Within r2SCAN + T-matrix and Boltzmann transport, Ge substituting for C (GeC) in 4H-SiC [P63mc] (4H, hexagonal carbon site, +1 charge state with 1 unpaired electron, defect density 1e20 cm⁻³, electron-phonon scattering neglected, isotropic average) (remark: this method missed its lab check on dopants that give free carriers; the defect's scattering is probably a little low; leaves out scattering by the defect's spin or reorientation; rough, as its electronic state depends on the k-points) is found to have a lattice thermal conductivity at 300 K (with only the defect's force-constant change) of 199 W/(m K).